Calculated properties

When lithium-site manganese in ferroelectric lithium niobate is calculated with DD-RSH-CAM, the Mn–O nearest-neighbour bond length for charge +6 is 1.83 angstrom, the Mn displacement from the ideal lattice site, charge state +6 is 0.41 angstrom, the Mn–O nearest-neighbour bond length for charge +5 is 1.83 angstrom, the Mn displacement from the ideal lattice site, charge state +5 is 0.37 angstrom, the Mn–O nearest-neighbour bond length for charge +4 is 1.83 angstrom and the Mn displacement from the ideal lattice site, charge state +4 is 0.33 angstrom.